First-principles data

According to r2SCAN+rVV10+SOC, Ir2Nb3Ta4W (space group Amm2, orthorhombic) (remark: doubtful: it includes the strain energy of another functional's geometry) has a mixing energy relative to Ta2W2Ir and Ta2Nb2Ir in the I4/mmm structure of -16.88 meV atom⁻¹.
According to r²SCAN, Ir2NbTa4W3 (space group Amm2, orthorhombic) (remark: doubtful: the cell and its end members may not have kept one structure) has a mixing energy relative to Ta2W2Ir and Ta2Nb2Ir in the I4/mmm structure of -22.30 meV atom⁻¹.